Computed values

## CuAlSe2 [Fdd2, no. 43]
DFT (r2SCAN) results
lattice parameter along the a axis: 7.911 angstrom
lattice parameter b: 7.914 angstrom
lattice constant c: 11.04 angstrom
calculated density: 4.776 g/cm^3
⟨d_NN⟩: 2.406 angstrom
experimental value: CuAlSe2 (chalcopyrite, I-42d): density = 4.7 g/cm³

## MnNi5Fe2 [I4/mmm, no. 139], -2% biaxial strain in the (001) plane
DFT-PBEsol results
lattice parameter along the a axis: 3.438 angstrom
lattice constant c: 14.36 angstrom
calculated density: 9.002 g/cm^3
⟨d_NN⟩: 2.431 angstrom
smallest first-neighbour distance of nickel: 2.431 angstrom
longest Ni–neighbour distance in the first coordination sphere: 2.497 angstrom

## PtRh3Al [Imm2, no. 44]
DFT (r2SCAN) results
N(E) within ~0.2 eV of E_F: 0.896 states/eV per atom
VRH shear modulus G: 94.17 GPa
Young's modulus (Voigt–Reuss–Hill average): 250.5 GPa
VRH Poisson's ratio: 0.330
polycrystalline longitudinal elastic wave velocity v_l: 5.430 km s⁻¹
v_t (polycrystal): 2.736 km s⁻¹

## HfZrW2Si4 [Pmmm, no. 47]
OFR2 results
N(E) within ~0.2 eV of E_F: 0.565 states/eV per atom

## β-KrF2 [P4_2/mnm, no. 136]
rVV10 results
m_h* (harmonic average over directions): 2.091 mₑ

## PtPd2Ga [Fmmm, no. 69]
PET-MAD-S 1.6 (machine-learned potential) results
VRH shear modulus G: 50.00 GPa
Young's modulus (Voigt–Reuss–Hill average): 136.4 GPa
highest Γ-point phonon frequency of the simulation cell: 232.6 cm^-1
VRH Poisson's ratio: 0.364
polycrystalline longitudinal elastic wave velocity v_l: 4.190 km s⁻¹
v_t (polycrystal): 1.936 km s⁻¹

## Pb2GeSiP4 [I-4, no. 82], on the lattice of Hg2GeSiP4
DFT-PBEsol results
N(E) within ~0.2 eV of E_F: 0.329 states/eV per atom

## NbGeC2 [P3m1, no. 156]
DFT (r2SCAN) results
formation enthalpy: 0.20 eV/atom

## HgZnSe2 [Ima2]
DFT (r2SCAN) results
energy relative to the ordered R3m structure: -7.587 meV/atom

## RhCuZn4 [C2/m, no. 12]
PET-OMAD-S (machine-learned potential) results
remark: without LO-TO splitting
highest optical phonon frequency at Γ: 226 cm^-1

## CdClI [Cm, no. 8], Cm order with 50% unlike pairs
DD-r2SCANH results
calculated band gap: 3.80 eV

## Sc3Ga2N5 [I-4m2]
optPBE-vdW results
mean atomic volume: 13.5 Å^3/atom

## BaPtN [P4_2/mmc, no. 131], +4.5% shear strain between [100] and [001]
BEEF-vdW results
calculated band gap: 0.00 eV

## Co5RuAl6 [Cmmm, no. 65]
vdW-DF3-opt1 results
N(E) within ~0.4 eV of E_F: 0.352 states/eV per atom

## Rh3Cu2Ag2 [Cmcm]
DFT-PBEsol results
formation enthalpy: 0.16 eV/atom

## BaZrO3 [R-3], on the lattice of SrZrO3
DFT-PBEsol results
B_0: 127 GPa

## Fe3PdNi12 [P4/mmm, no. 123]
DFT-PBEsol results
magnetization M: 1.01 Bohr magnetons per atom

## MoNi9As2 [P4/mmm, no. 123], +3.6% biaxial strain in the (110) plane
DFT (LDA) results
N(E) within ~0.4 eV of E_F: 1.077 states/eV per atom

## C7H5Cl2NO2 [P-1, no. 2]
DFT (r2SCAN) results
remark: doubtful
conduction-band effective mass: 3.45 mₑ

## ScGaGe [Cmcm]
DFT (r2SCAN) results
mean atomic volume: 18.1 Å^3/atom

## La2SnO2 [I4/mmm, no. 139]
MACE-MPA-0 (machine-learned potential) results
formation enthalpy: -2.68 eV/atom

## wolframite-type MnMoO4, -2.25% biaxial strain in the (001) plane
DFT-PBEsol results
maximum site-projected spin moment: 4.036 μB
energy relative to the unstrained structure: 7.462 meV/atom
⟨σ_∥⟩ (tension positive): -4.661 GPa

## Mg4SnSiO8 [P3m1, no. 156], -2% uniaxial strain along [1-100]
HSE03 results
calculated minimum direct band gap: 4.525 eV

## HfNi2Ru4Zn [Amm2, no. 38], -0.75% biaxial strain in the (001) plane
r2SCAN+rVV10 results
N(E) within ~0.2 eV of E_F: 0.868 states/eV per atom
energy relative to the unstrained structure: 1.653 meV/atom
⟨σ_∥⟩ (tension positive): -2.577 GPa